transition-state theory on optB88-vdW//r²SCAN+rVV10 (no better than guessing on published processes) predicts that the initial uptake of tetrakis(dimethylamido)hafnium after the inhibitor 3-hexyne (100 Pa; a layer with a one-molecule gap in each cell wherever it stays) on bare Co(0001) versus amorphous HfO2 with 6.7 OH per nm² (precursor at 10 Pa) (remark: r2SCAN+rVV10 missed its lab check on sticking probabilities; first steps on ideal surfaces, not a film's selectivity; one patch of a glass that a learned potential made; this approach missed its lab check on selectivity; uptake on Co(0001) is rough) has a lg of the substrate-to-substrate uptake rate ratio, Co(0001) divided by HfO₂, T = 150 °C of -9.6, a lg of the substrate-to-substrate uptake rate ratio, Co(0001) divided by HfO₂, T = 250 °C of -9.5 and a lg of the substrate-to-substrate uptake rate ratio, Co(0001) divided by HfO₂, T = 350 °C of -9.5.